Simulation summary

1. Cu3Fe in P4/mmm: PBEsol N(E) within ~0.4 eV of EF 1.023 states/eV per atom, polycrystalline shear modulus in the Voigt-Reuss-Hill approximation 57.71 GPa, modulus of elasticity (Hill average) 155.3 GPa, single-crystal elastic constant C11 201.8 GPa, single-crystal elastic constant C12 159.5 GPa, single-crystal elastic constant C13 142.3 GPa
2. CoGaHfNi in Imm2: HSE06 (remark: doubtful: the cells may be in different spin or electronic states, so their differences needn't come from the stated change) N(E) within ~0.4 eV of EF 0.608 states/eV per atom
3. ordered ZrSe1.5Te0.5 in P-6m2, constrained to the Nb2Se3Te lattice: rVV10 N(E) within ~0.4 eV of EF 0.588 states/eV per atom
4. La2Rh4ZnIn5 in Cmmm: HSE06 (remark: doubtful) N(E) within ~0.4 eV of EF 0.494 states/eV per atom
5. C8Mo2Si3Ti3 in P3m1: PBEsol N(E) within ~0.4 eV of EF 0.344 states/eV per atom, single-crystal elastic constant C11 300.0 GPa, single-crystal elastic constant C12 172.2 GPa, single-crystal elastic constant C13 120.4 GPa, single-crystal elastic constant C33 386.6 GPa, single-crystal elastic constant C44 4.12 GPa
6. TaTiHfNb3Si4 in Pm: r2SCAN+D3(BJ) N(E) within ~0.4 eV of EF 0.338 states/eV per atom, energy relative to the composition-weighted average of TaTiNb4Si4 and TaTiHf4Si4 in their P4/m forms -11.51 meV/atom
7. PtNiAgAl3 in P4mm: r²SCAN N(E) within ~0.4 eV of EF 0.304 states/eV per atom
8. COTi8 in Fm-3m: HSEsol N(E) within ~0.4 eV of EF 0.725 states/eV per atom, polycrystalline shear modulus in the Voigt-Reuss-Hill approximation 92.33 GPa, modulus of elasticity (Hill average) 235.5 GPa, maximum zone-centre vibrational frequency of the computational cell 667.5 cm⁻¹, energy relative to the composition-weighted average of Ti4O and Ti4C in their Pm-3m forms -31.03 meV/atom, isotropic Poisson ratio (VRH) 0.275
9. La2Rh in Pnnm: r2SCAN+SOC N(E) within ~0.4 eV of EF 0.968 states/eV per atom
10. C6NbSi5 in P3m1: r2SCAN+D3(BJ)-ATM N(E) within ~0.4 eV of EF 0.181 states/eV per atom
11. S8TaTi2W in P3m1: PBEsol+SOC N(E) within ~0.4 eV of EF 0.395 states/eV per atom
12. Al3Ga5N7Sb in P3m1: PBEsol N(E) within ~0.4 eV of EF 0.081 states/eV per atom
13. AuNi2Sn in I4/mmm: r²SCAN N(E) within ~0.4 eV of EF 0.543 states/eV per atom
14. ordered Hf0.5Zr0.5O in P321: LAK N(E) within ~0.4 eV of EF 0.037 states/eV per atom, energy relative to the composition-weighted average of ZrO and HfO in their P-62m forms 4.110 meV/atom
15. ordered Sr0.5Ca0.5InSn4 in C2/m: optB88-vdW N(E) within ~0.4 eV of EF 0.442 states/eV per atom
16. Ta2TiSi3C6 in P3m1: HSE06 N(E) within ~0.4 eV of EF 0.251 states/eV per atom